## an isolated pair of neutral Y and Nb atoms, lowest electronic state found, relative to the separate atoms
scalar-relativistic ωB97M-V results
remark: not checked against measurements
interaction energy at a separation of 0.3 Å: 9821.1 eV
interaction energy at a separation of 0.4 Å: 4667.3 eV
interaction energy at a separation of 0.45 Å: 3343.0 eV
interaction energy at a separation of 0.5 Å: 2384.8 eV
interaction energy at a separation of 0.6 Å: 1312.3 eV
interaction energy at a separation of 0.7 Å: 787.4 eV

## neutral Mg atom interacting with a neutral Ta atom in vacuum, state: lowest found, energy reference: free atoms
scalar-relativistic Hartree-Fock results
remark: not checked against measurements
interaction energy at a separation of 0.25 Å: 8335.9 eV
interaction energy at a separation of 0.3 Å: 5293.1 eV
interaction energy at a separation of 0.35 Å: 3518.8 eV
interaction energy at a separation of 0.4 Å: 2441.4 eV
interaction energy at a separation of 0.45 Å: 1745.9 eV
interaction energy at a separation of 0.5 Å: 1269.4 eV

## neutral K atom interacting with a neutral Pb atom in vacuum, state: lowest found, energy reference: free atoms
scalar-relativistic CCSD(T) results
remark: not checked against measurements; less sure, as one determinant describes the pair poorly
interaction energy at a separation of 0.5 Å: 2178.1 eV

## neutral S atom interacting with a neutral In atom in vacuum, state: lowest found, energy reference: free atoms
scalar-relativistic CCSD(T) results
remark: not checked against measurements
interaction energy at a separation of 1.3 Å: 32.78 eV
interaction energy at a separation of 1.4 Å: 20.79 eV
interaction energy at a separation of 1.5 Å: 12.48 eV
interaction energy at a separation of 1.6 Å: 6.759 eV
interaction energy at a separation of 1.8 Å: 0.331 eV
interaction energy at a separation of 2 Å: -2.254 eV

## an isolated pair of neutral Sr and I atoms, lowest electronic state found, relative to the separate atoms
scalar-relativistic CCSD(T) results
remark: not checked against measurements
interaction energy at a separation of 0.4 Å: 5504.5 eV
interaction energy at a separation of 0.45 Å: 3925.2 eV
interaction energy at a separation of 0.5 Å: 2906.8 eV
interaction energy at a separation of 0.6 Å: 1697.6 eV
interaction energy at a separation of 0.7 Å: 1016.6 eV
interaction energy at a separation of 0.8 Å: 618.0 eV

## an isolated pair of neutral Br and Au atoms, lowest electronic state found, relative to the separate atoms
scalar-relativistic CCSD(T) results
remark: not checked against measurements
interaction energy at a separation of 1.3 Å: 55.27 eV
interaction energy at a separation of 1.4 Å: 34.30 eV
interaction energy at a separation of 1.5 Å: 20.75 eV
interaction energy at a separation of 1.6 Å: 11.93 eV
interaction energy at a separation of 1.8 Å: 2.512 eV
interaction energy at a separation of 2 Å: -1.238 eV

## neutral Mn atom interacting with a neutral Ge atom in vacuum, state: lowest found, energy reference: free atoms
scalar-relativistic ωB97M-V results
remark: not checked against measurements
interaction energy at a separation of 1.2 Å: 40.45 eV
interaction energy at a separation of 1.3 Å: 25.90 eV
interaction energy at a separation of 1.4 Å: 16.33 eV
interaction energy at a separation of 1.5 Å: 10.23 eV
interaction energy at a separation of 1.6 Å: 6.443 eV
interaction energy at a separation of 1.8 Å: 1.730 eV

## an isolated pair of neutral Ti and Xe atoms, lowest electronic state found, relative to the separate atoms
scalar-relativistic CCSD(T) results
remark: not checked against measurements
interaction energy at a separation of 0.9 Å: 278.6 eV
interaction energy at a separation of 1 Å: 189.6 eV
interaction energy at a separation of 1.1 Å: 128.1 eV
interaction energy at a separation of 1.2 Å: 87.15 eV
interaction energy at a separation of 1.3 Å: 61.22 eV
interaction energy at a separation of 1.4 Å: 43.25 eV

## an isolated pair of neutral K and Hf atoms, lowest electronic state found, relative to the separate atoms
scalar-relativistic ωB97M-V results
remark: not checked against measurements; lacks spin-orbit coupling, which matters here
interaction energy at a separation of 2.8 Å: 0.299 eV
interaction energy at a separation of 3 Å: 0.152 eV

## neutral Pt atom interacting with a neutral Au atom in vacuum, state: lowest found, energy reference: free atoms
scalar-relativistic ωB97M-V results
remark: not checked against measurements
interaction energy at a separation of 1 Å: 344.6 eV
interaction energy at a separation of 1.1 Å: 217.4 eV

## an isolated pair of neutral C and Hf atoms, lowest electronic state found, relative to the separate atoms
scalar-relativistic ωB97M-V results
remark: not checked against measurements; lacks spin-orbit coupling, which matters here
interaction energy at a separation of 0.8 Å: 120.4 eV
interaction energy at a separation of 0.9 Å: 69.35 eV
interaction energy at a separation of 1 Å: 39.57 eV
interaction energy at a separation of 1.1 Å: 21.64 eV
interaction energy at a separation of 1.2 Å: 10.93 eV
interaction energy at a separation of 1.3 Å: 4.448 eV

## an isolated pair of neutral F and Au atoms, lowest electronic state found, relative to the separate atoms
scalar-relativistic r2SCAN results
remark: not checked against measurements
interaction energy at a separation of 1.2 Å: 23.46 eV
interaction energy at a separation of 1.3 Å: 12.00 eV
interaction energy at a separation of 1.4 Å: 5.091 eV
interaction energy at a separation of 1.5 Å: 1.039 eV
interaction energy at a separation of 1.6 Å: -1.244 eV
interaction energy at a separation of 1.8 Å: -2.995 eV

## neutral Li atom interacting with a neutral Ta atom in vacuum, state: lowest found, energy reference: free atoms
scalar-relativistic PBE0 results
remark: not checked against measurements
interaction energy at a separation of 0.125 Å: 9207.8 eV
interaction energy at a separation of 0.15 Å: 6574.5 eV
interaction energy at a separation of 0.2 Å: 3635.5 eV
interaction energy at a separation of 0.25 Å: 2199.4 eV
interaction energy at a separation of 0.3 Å: 1431.1 eV
interaction energy at a separation of 0.35 Å: 978.0 eV

## neutral B atom interacting with a neutral Cl atom in vacuum, state: lowest found, energy reference: free atoms
scalar-relativistic LDA results
remark: not checked against measurements
interaction energy at a separation of 1.3 Å: -2.141 eV
interaction energy at a separation of 1.4 Å: -4.348 eV

## neutral Tc atom interacting with a neutral Ru atom in vacuum, state: lowest found, energy reference: free atoms
scalar-relativistic MP2 results
remark: not checked against measurements
interaction energy at a separation of 1 Å: 180.2 eV
interaction energy at a separation of 1.1 Å: 105.5 eV
interaction energy at a separation of 1.2 Å: 60.36 eV
interaction energy at a separation of 1.3 Å: 32.59 eV

## neutral Ru atom interacting with a neutral Os atom in vacuum, state: lowest found, energy reference: free atoms
scalar-relativistic PBE0 results
remark: not checked against measurements; lacks spin-orbit coupling, which matters here
interaction energy at a separation of 1.8 Å: -0.895 eV
interaction energy at a separation of 2 Å: -2.220 eV

## an isolated pair of neutral Cr and Y atoms, lowest electronic state found, relative to the separate atoms
scalar-relativistic MP2 results
remark: not checked against measurements; less sure, as one determinant describes the pair poorly; far from CCSD(T), as second order isn't enough
interaction energy at a separation of 1.6 Å: 2.244 eV

## neutral Na atom interacting with a neutral Au atom in vacuum, state: lowest found, energy reference: free atoms
scalar-relativistic PBE0 results
remark: not checked against measurements
interaction energy at a separation of 0.25 Å: 8278.8 eV
interaction energy at a separation of 0.3 Å: 5299.6 eV
interaction energy at a separation of 0.35 Å: 3565.0 eV
interaction energy at a separation of 0.4 Å: 2494.5 eV
interaction energy at a separation of 0.45 Å: 1788.6 eV
interaction energy at a separation of 0.5 Å: 1302.5 eV

## an isolated pair of neutral Ti and La atoms, lowest electronic state found, relative to the separate atoms
scalar-relativistic Hartree-Fock results
remark: not checked against measurements
interaction energy at a separation of 1.3 Å: 52.91 eV
interaction energy at a separation of 1.4 Å: 36.14 eV
interaction energy at a separation of 1.5 Å: 24.96 eV
interaction energy at a separation of 1.6 Å: 17.41 eV
interaction energy at a separation of 1.8 Å: 8.775 eV
interaction energy at a separation of 2 Å: 4.609 eV

## neutral V atom interacting with a neutral Pt atom in vacuum, state: lowest found, energy reference: free atoms
scalar-relativistic PBE0 results
remark: not checked against measurements; lacks spin-orbit coupling, which matters here
interaction energy at a separation of 1 Å: 142.6 eV
interaction energy at a separation of 1.1 Å: 86.21 eV
interaction energy at a separation of 1.2 Å: 51.55 eV
interaction energy at a separation of 1.3 Å: 29.86 eV
interaction energy at a separation of 1.4 Å: 16.49 eV
interaction energy at a separation of 1.5 Å: 8.293 eV

## neutral Mo atom interacting with a neutral Pb atom in vacuum, state: lowest found, energy reference: free atoms
scalar-relativistic MP2 results
remark: not checked against measurements; lacks spin-orbit coupling, which matters here
interaction energy at a separation of 1.1 Å: 190.2 eV
interaction energy at a separation of 1.2 Å: 126.2 eV
interaction energy at a separation of 1.3 Å: 84.48 eV
interaction energy at a separation of 1.4 Å: 56.78 eV
interaction energy at a separation of 1.5 Å: 38.48 eV
interaction energy at a separation of 1.6 Å: 25.77 eV

## an isolated pair of neutral Ar and Sb atoms, lowest electronic state found, relative to the separate atoms
scalar-relativistic r2SCAN results
remark: not checked against measurements
interaction energy at a separation of 3.25 Å: 0.152 eV
interaction energy at a separation of 3.5 Å: 0.061 eV
interaction energy at a separation of 3.75 Å: 0.020 eV

## neutral La atom interacting with a neutral Pt atom in vacuum, state: lowest found, energy reference: free atoms
scalar-relativistic r2SCAN results
remark: not checked against measurements
interaction energy at a separation of 0.4 Å: 9163.9 eV
interaction energy at a separation of 0.45 Å: 6399.3 eV
interaction energy at a separation of 0.5 Å: 4618.5 eV
interaction energy at a separation of 0.6 Å: 2548.2 eV
interaction energy at a separation of 0.7 Å: 1458.0 eV
interaction energy at a separation of 0.8 Å: 873.4 eV

## neutral Mg atom interacting with a neutral Sb atom in vacuum, state: lowest found, energy reference: free atoms
scalar-relativistic LDA results
remark: not checked against measurements; the basis may hold a barely bound electron too tightly
interaction energy at a separation of 0.4 Å: 2190.8 eV

## an isolated pair of neutral Ti and Re atoms, lowest electronic state found, relative to the separate atoms
scalar-relativistic CCSD(T) results
remark: not checked against measurements; lacks spin-orbit coupling, which matters here
interaction energy at a separation of 1 Å: 126.1 eV
interaction energy at a separation of 1.1 Å: 74.07 eV
interaction energy at a separation of 1.2 Å: 42.38 eV
interaction energy at a separation of 1.3 Å: 22.89 eV
interaction energy at a separation of 1.4 Å: 11.14 eV
interaction energy at a separation of 1.5 Å: 4.368 eV

## neutral Sb atom interacting with a neutral I atom in vacuum, state: lowest found, energy reference: free atoms
scalar-relativistic PBE0 results
remark: not checked against measurements
interaction energy at a separation of 0.8 Å: 777.2 eV
interaction energy at a separation of 0.9 Å: 495.4 eV
interaction energy at a separation of 1 Å: 316.5 eV
interaction energy at a separation of 1.1 Å: 205.8 eV
interaction energy at a separation of 1.2 Å: 136.9 eV
interaction energy at a separation of 1.3 Å: 92.84 eV

## neutral Zn atom interacting with a neutral Tl atom in vacuum, state: lowest found, energy reference: free atoms
scalar-relativistic r2SCAN results
remark: not checked against measurements; lacks spin-orbit coupling, which matters here
interaction energy at a separation of 1.1 Å: 129.6 eV
interaction energy at a separation of 1.2 Å: 82.45 eV
interaction energy at a separation of 1.3 Å: 52.95 eV
interaction energy at a separation of 1.4 Å: 34.36 eV
interaction energy at a separation of 1.5 Å: 22.36 eV
interaction energy at a separation of 1.6 Å: 14.47 eV

## neutral Li atom interacting with a neutral Mg atom in vacuum, state: lowest found, energy reference: free atoms
scalar-relativistic MP2 results
remark: not checked against measurements
interaction energy at a separation of 0.25 Å: 587.4 eV
interaction energy at a separation of 0.3 Å: 413.4 eV
interaction energy at a separation of 0.35 Å: 309.6 eV
interaction energy at a separation of 0.4 Å: 240.2 eV
interaction energy at a separation of 0.45 Å: 186.1 eV
interaction energy at a separation of 0.5 Å: 143.7 eV

## neutral Ge atom interacting with a neutral Xe atom in vacuum, state: lowest found, energy reference: free atoms
scalar-relativistic Hartree-Fock results
remark: not checked against measurements
interaction energy at a separation of 1.3 Å: 65.62 eV
interaction energy at a separation of 1.4 Å: 46.27 eV
interaction energy at a separation of 1.5 Å: 32.74 eV
interaction energy at a separation of 1.6 Å: 23.21 eV
interaction energy at a separation of 1.8 Å: 11.71 eV
interaction energy at a separation of 2 Å: 5.974 eV

## neutral Co atom interacting with a neutral Ir atom in vacuum, state: lowest found, energy reference: free atoms
scalar-relativistic PBE0 results
remark: not checked against measurements
interaction energy at a separation of 0.8 Å: 408.1 eV
interaction energy at a separation of 0.9 Å: 236.4 eV

## neutral Ca atom interacting with a neutral Ge atom in vacuum, state: lowest found, energy reference: free atoms
scalar-relativistic MP2 results
remark: not checked against measurements
interaction energy at a separation of 1.1 Å: 70.25 eV
interaction energy at a separation of 1.2 Å: 46.42 eV
interaction energy at a separation of 1.3 Å: 30.90 eV
interaction energy at a separation of 1.4 Å: 20.81 eV
interaction energy at a separation of 1.5 Å: 14.20 eV
interaction energy at a separation of 1.6 Å: 9.812 eV

## an isolated pair of neutral Ne and Te atoms, lowest electronic state found, relative to the separate atoms
scalar-relativistic ωB97M-V results
remark: not checked against measurements
interaction energy at a separation of 0.5 Å: 1013.7 eV
interaction energy at a separation of 0.6 Å: 580.9 eV
interaction energy at a separation of 0.7 Å: 357.7 eV
interaction energy at a separation of 0.8 Å: 228.5 eV
interaction energy at a separation of 0.9 Å: 143.7 eV
interaction energy at a separation of 1 Å: 89.22 eV